RbSbBrF3 (space group P-1) | DFT (r2SCAN) | u_rms(Rb) along a at 298 K 0.150 angstrom | u_rms(Rb) along b at 298 K 0.173 angstrom | root-mean-square displacement of rubidium along the c axis at 298 K 0.164 angstrom | u_rms(Sb) along a at 298 K 0.134 angstrom | u_rms(Sb) along b at 298 K 0.152 angstrom | root-mean-square displacement of antimony along the c axis at 298 K 0.140 angstrom
buetschliite-type K₂Mn(SeO₃)₂ | r2SCAN+U | root-mean-square displacement of potassium along the c axis at 298 K 0.116 angstrom | 298 K rms displacement ⟨u_⊥c²⟩^(1/2) of potassium atoms 0.153 angstrom | root-mean-square displacement of manganese along the c axis at 298 K 0.105 angstrom | 298 K rms displacement ⟨u_⊥c²⟩^(1/2) of manganese atoms 0.092 angstrom | root-mean-square displacement of selenium along the c axis at 298 K 0.095 angstrom | 298 K rms displacement ⟨u_⊥c²⟩^(1/2) of selenium atoms 0.092 angstrom
C₂H₁₂ClNNa₂O₈P₂ (space group P2₁/m) | r2SCAN+rVV10 | u_rms(Cl) along a at 298 K 0.117 angstrom | u_rms(Cl) along b at 298 K 0.137 angstrom | root-mean-square displacement of chlorine along the c axis at 298 K 0.164 angstrom
double perovskite Ca₂LuNbO₆ | DFT (r2SCAN) | u_rms(Ca) along a at 298 K 0.085 angstrom | u_rms(Ca) along b at 298 K 0.080 angstrom | root-mean-square displacement of calcium along the c axis at 298 K 0.091 angstrom | u_rms(Lu) along a at 298 K 0.064 angstrom | u_rms(Lu) along b at 298 K 0.061 angstrom | root-mean-square displacement of lutetium along the c axis at 298 K 0.065 angstrom
Lu₂GeO₅ (space group Pnma) | DFT (r2SCAN) | u_rms(O) along a at 298 K 0.075 angstrom | u_rms(O) along b at 298 K 0.069 angstrom | root-mean-square displacement of oxygen along the c axis at 298 K 0.076 angstrom
CrNb₃(PO₄)₆ (space group R3) | r2SCAN+U | root-mean-square displacement of chromium along the c axis at 298 K 0.072 angstrom | 298 K rms displacement ⟨u_⊥c²⟩^(1/2) of chromium atoms 0.067 angstrom | root-mean-square displacement of niobium along the c axis at 298 K 0.066 angstrom | 298 K rms displacement ⟨u_⊥c²⟩^(1/2) of niobium atoms 0.062 angstrom | root-mean-square displacement of phosphorus along the c axis at 298 K 0.076 angstrom | 298 K rms displacement ⟨u_⊥c²⟩^(1/2) of phosphorus atoms 0.069 angstrom
α-LiNH₂ | DFT (r2SCAN) | root-mean-square displacement of lithium along the c axis at 298 K 0.137 angstrom | 298 K rms displacement ⟨u_⊥c²⟩^(1/2) of lithium atoms 0.138 angstrom | root-mean-square displacement of nitrogen along the c axis at 298 K 0.128 angstrom | 298 K rms displacement ⟨u_⊥c²⟩^(1/2) of nitrogen atoms 0.125 angstrom | root-mean-square displacement of hydrogen along the c axis at 298 K 0.243 angstrom | 298 K rms displacement ⟨u_⊥c²⟩^(1/2) of hydrogen atoms 0.229 angstrom
barium bromapatite (Ba₅(PO₄)₃Br) | DFT (r2SCAN) | root-mean-square displacement of bromine along the c axis at 298 K 0.107 angstrom | 298 K rms displacement ⟨u_⊥c²⟩^(1/2) of bromine atoms 0.104 angstrom
Ba2InTiS5 (space group Cmc21) | r2SCAN+rVV10 | u_rms(Ti) along a at 298 K 0.092 angstrom | u_rms(Ti) along b at 298 K 0.100 angstrom | root-mean-square displacement of titanium along the c axis at 298 K 0.095 angstrom | u_rms(S) along a at 298 K 0.101 angstrom | u_rms(S) along b at 298 K 0.107 angstrom | root-mean-square displacement of sulfur along the c axis at 298 K 0.103 angstrom
NiCr₂O₄ (space group Ima2) | r2SCAN+U | u_rms(O) along a at 298 K 0.071 angstrom | u_rms(O) along b at 298 K 0.071 angstrom | root-mean-square displacement of oxygen along the c axis at 298 K 0.067 angstrom
K3DySi2O7 (space group P63/mcm) | DFT (r2SCAN) | root-mean-square displacement of oxygen along the c axis at 298 K 0.108 angstrom | 298 K rms displacement ⟨u_⊥c²⟩^(1/2) of oxygen atoms 0.109 angstrom
YAuSe2 (space group Pmn21) | r2SCAN+rVV10 | u_rms(Y) along a at 298 K 0.102 angstrom | u_rms(Y) along b at 298 K 0.122 angstrom | root-mean-square displacement of yttrium along the c axis at 298 K 0.129 angstrom | u_rms(Au) along a at 298 K 0.195 angstrom | u_rms(Au) along b at 298 K 0.161 angstrom | root-mean-square displacement of gold along the c axis at 298 K 0.151 angstrom